Hf₅W₃O₁₉ (space group C2)
functional: r²SCAN
magnetic moment per atom: 0.00 μB/atom